According to RPBE//rev-vdW-DF2, Al(acac)* → Al* + acac* on the Cu(111) surface (acac: acetylacetonate) (remark: this method puts whole depositions too far uphill) has an energy change of the surface reaction, each species adsorbed on its own of 2.83 eV.

At the r2SCAN+rVV10 level, Si2H6 adsorbed on bare monoclinic ZrO2(-111) (coverage 0.75 per nm², reacted: split into SiH3 (on O) and SiH3 (on Zr), 1 Si-Si bond opened) (remark: not checked against measurements; other products may be lower) shows an adsorption energy of the reacted state relative to the gas-phase molecule (negative if exothermic) of -1.37 eV.